Simulation summary

r²SCAN gives Ti₂NiIrCu₂Al₂ in No. 115 a mean interband ε2 from 800 to 2500 nm of 25.